Simulation summary

cymene adsorbed on Ru(10-15), cymene: p-cymene / rev-vdW-DF2 / minimum bond length from adsorbed-species carbon to surface ruthenium 2.16 angstrom / minimum bond length from adsorbed-species hydrogen to surface ruthenium 1.97 angstrom / largest C-C bond length inside the adsorbate 1.53 angstrom
gaseous POF, name: fluorooxophosphorus / r2SCAN-D4//ωB97X-D3(BJ) (remark: not checked against measurements) / vertical ionization potential 11.86 eV / adiabatic ionization energy 11.63 eV / vertical first electron affinity 0.63 eV / AEA 0.91 eV / anion VDE 1.10 eV
reaction IrCp(CO)2(g) + Al(CH3)3(g) + H2(g) → IrAl(s) + CpH(g) + 1/3 C2H2(g) + 2 CO(g) + 7/3 CH4(g) / ωB97M-V with measured sublimation enthalpies and rev-vdW-DF2's formation energy of the solid (remark: this method missed its lab check) / enthalpy of reaction at 298 K -1.42 eV
aq. reaction forming HfFCl(OH)₂ plus Hf(OH)₄ from HCl plus Hf(OH)₃(OHfF(OH)₂), 1 M in pure H2O, no dissociation, no explicit solvent waters / PBE0-D3(BJ)/SMD//B3LYP-D4 (remark: checked against only a few measurements) / ΔG_rxn at 25 °C -31.6 kJ mol⁻¹
InGaZnO₄ quenched into the amorphous state at 3 K ps⁻¹, Ga atom (bonded to 4 O; 2.16 Å from the defect) at an O vacancy (charge +2; the missing O was bonded to 1 In, 1 Ga and 1 Zn; nearest metals Ga at 2.2 Å, In at 2.3 Å, Zn at 2.3 Å, Zn at 2.7 Å and Zn at 3.2 Å) / LAK on r2SCAN geometries (remark: such values missed their lab check; a learned potential made the glass) / C_Q(⁷¹Ga) 30.1 MHz
GaAs, (O(As) + V(Ga)) complex, charge -1, spin 1/2, about Cs symmetry, nucleus: Ga with 4 As at 2.43 to 2.48 Å, 2.43 Å from the atom with the most spin, mean of 2 alike / HSE06 / ∫(ρ↑ − ρ↓) dV over the atom's Voronoi cell 0.009 electrons / atomic s spin population ρs (PAW sphere) -0.002 electrons / spin-up minus spin-down p occupation in the atom's PAW sphere 0.002 electrons / d-orbital spin population in the atom's PAW sphere 0.004 electrons
surface-bound Ir(c-CCHCHCHCH) on Ir (211) / rev-vdW-DF2 / adsorbate net charge from Bader charge analysis -0.24 e / work function change upon adsorption at one adsorbate per 1.09 nm² -0.74 eV / harmonic ν_max of the adsorbate 3108 1/cm
hafnium-doped wurtzite Al₀.₇₅Sc₀.₂₅N (6.25% of the cation sites) with 2.08% compensating cation vacancies, (0001) thin film under -3% biaxial strain, one quasirandom Al₃₂Sc₁₂Hf₃N₄₈ supercell, monodomain state / PBEsol (remark: not checked against measurements) / 33 component of the piezoelectric stress tensor e 1.97 C m⁻² / 31 component of the piezoelectric stress tensor e -0.78 C m⁻² / 15 component of the piezoelectric stress tensor e -0.46 C m⁻² / piezoelectric modulus e31,f of a laterally clamped film -1.83 C m⁻²
amorphous mixed oxide of indium, gallium and zinc in the atomic proportions 2:2:1, O atom (bonded to 3 In at 2.04 to 2.07 Å), defect-free, melt-quenched sample 6 / r2SCAN (remark: such values missed their lab check; a learned potential made the glass) / nuclear quadrupole coupling constant C_Q of ¹⁷O 4.51 MHz / EFG tensor asymmetry 0.04
NbRh3 (P63/mmc) / RPBE (remark: not checked against measurements) / (ħω_p,a)² 25.0 eV² / c-axis Drude plasma energy squared 28.3 eV²
model 2 of the SiO₂/Si(001) interface, O atom (bonded to 2 Si at 1.62 to 1.63 Å with an angle of 149°; 3.3 Å from the defect's centre; 0.6 Å into the amorphous SiO2 from the interface) at a Si dangling bond (backed by three Si, a centre of the Pb family) (charge 0; spin moment 1 μB; 1.1 Å into the Si from the interface) in a stack / r2SCAN ΔSCF on HSE06 geometries (remark: atoms' shifts narrowly missed their lab check; one small model of the interface; the mean of any spin-split line) / ΔEB(O 1s) relative to the same atom in the defect-free system -0.01 eV
one germanium atom incorporated on the cobalt sublattice of CoSi at 3.0 Å below the Co/Si-terminated (100) face / rev-vdW-DF2 (remark: this method missed its lab check on pure metals; metastable, as a structure with a displaced host atom lies over 1 eV lower) / segregation energy ΔE_seg referenced to a like site 4.3 Å beneath the surface (negative values favour this site) -0.66 eV
aqueous [Cu(HO₂)(H₂O)₄]⁺ ion, square pyramidal, doublet, ligand bound by 1 O, protonated at O; ligand, in any protonation state: peroxide / B3LYP-D4/C-PCM with no outer waters / highest ν_harm 3836 1/cm
gas-phase reaction GaI3 + HF → GaFI2 + HI / transition-state theory on PBE0-D3(BJ) (remark: not checked against measurements; the saddle lies below the separated products; the barrier from the reactants' complex may be much higher) / lg(k′/s⁻¹) at 200 °C and 100 Pa coreactant partial pressure, pseudo-first-order -0.7 / lg(k′/s⁻¹) at 300 °C and 100 Pa coreactant partial pressure, pseudo-first-order 0.1 / lg(k′/s⁻¹) at 400 °C and 100 Pa coreactant partial pressure, pseudo-first-order 0.6
the gas-phase ion-pair formation e⁻ + Si(OH)2 → Si(OH)⁺ + OH⁻ + e⁻ / CCSD(T)//ωB97X-D3(BJ) (remark: not checked against measurements) / thermochemical threshold at 0 K 10.23 eV
single Ru adatom on a 1-ML pseudomorphic Ru film on Rh(111) / transition-state theory on PBEsol (remark: not checked against measurements; functionals disagree on its spin; the added element's arrangement is assumed) / Γ_hop per path in the easiest direction at 25 °C 12000 s⁻¹ / Γ_hop per path in the easiest direction at 100 °C 570000 s⁻¹ / Γ_hop per path in the easiest direction at 250 °C 4.9e+07 s⁻¹ / Γ_hop per path in the easiest direction at 400 °C 5.8e+08 s⁻¹
zinc-blende CdS, As(Cd) / r2SCAN with HSE06 band edges (remark: a charge may not be stable) / (+1/+2) double donor level above the valence band 0.32 eV / (+1/+2) double donor level below the conduction band 1.78 eV
hydroxylated wurtzite ZnO(0001), with 5.6 bridging OH per nm², band of the antisymmetric Si-C stretch of CH3 bonded to Si (mixed with the rock of CH3 bonded to Si; one mode per cell) at the reacting site after the step O-H* + SiMe3(NMe2) → O-SiMe3* + HNMe2, 1.1 nm² cell / r2SCAN+rVV10 (remark: the slab has an unscreened polarization field; the product may have lower forms) / average length of the stretching bonds 1.878 angstrom / Cartesian interatomic force constant along the bond 14.0 eV/Å² / participation of the named motion in the band 52 %
clean W(110) surface, reaction [C2H3O2]* + Hf(NO3)4 → NO3* + [C2H3O2]Hf(NO3)3* at a full inhibitor layer of acetic acid (bound by AcOH → C2H3O2* + ½ H2; 7.4 per nm²), in-plane cell area 1.48 nm² / r2SCAN+rVV10 (remark: not checked against measurements; from a constrained structure, not a true saddle; the adsorbed precursor is ionized, so this holds only at about one per cell) / transition-state energy relative to the adsorbed state 4.28 eV
cleavage of the Ge–O bond by HF in water for the GeCl₃-OGeH₃ cluster model of GeO₂, 1 M etchant, 3 more waters treated explicitly, associative channel / PBE0-D3(BJ)/SMD//B3LYP-D4 (remark: this method missed its lab check; the change with temperature is unreliable) / log10 of the pseudo-first-order Eyring rate constant per bond in s⁻¹ at 80 °C and 1 mol/L etchant 4.2
RuAl (Pm-3m), free-standing 0.48 nm diameter [100] nanowire, 4 atoms per repeat, as Al2Ru2 / RPBE on rescaled r2SCAN geometries (remark: not checked against measurements) / energy per atom relative to the bulk crystal at 0 K 1.663 eV/atom / surface excess energy based on nominal area at 0 K 2.33 J/m²
H at the Σ3 (112)[1-10] symmetric tilt grain boundary in bcc Mo, one solute atom per 0.73 nm² / PBEsol (remark: the same calculation in r2SCAN missed its lab check) / lowest segregation energy, referenced to an interstitial site in bulk Mo (negative values favour segregation) -0.59 eV
second transition state in the aqueous cleavage of the Si-N bond of Si(OH)3-NH2 (a cluster model of silicon nitride) by acetic acid, 3 further explicit waters, etchant at 1 mol/L, associative path; at this point: Si-N breaks / ωB97M-V/SMD//B3LYP-D4 / bond order (Wiberg) of the Si–N linkage to the departing fragment 0.17 / IAO-derived charge of the silicon center 1.89 e / q_IAO(leaving N) -0.83 e
fluorinated rutile SnO₂(110) slab with 9.3 surface F per nm², ligand transfer F* + BCl3 → Cl* + BFCl2, which hands Cl to a top Sn atom (originally bonded to 5 O and 1 F), 1.29 nm² slab cell / transition-state theory on r2SCAN+rVV10 (remark: this method missed its lab check on barriers; its electronic state is in doubt; sensitive to the slab's thickness) / log10 of the rate per vacant site in s⁻¹ for barrier crossing from the gas phase, 1 Torr and 150 °C -1.9 / log10 of the rate per vacant site in s⁻¹ for barrier crossing from the gas phase, 1 Torr and 250 °C -1.3 / log10 of the rate per vacant site in s⁻¹ for barrier crossing from the gas phase, 1 Torr and 350 °C -1.0 / log10 of the rate constant (s⁻¹) from the adsorbed state at 150 °C 4.5 / log10 of the rate constant (s⁻¹) from the adsorbed state at 250 °C 5.8 / log10 of the rate constant (s⁻¹) from the adsorbed state at 350 °C 6.7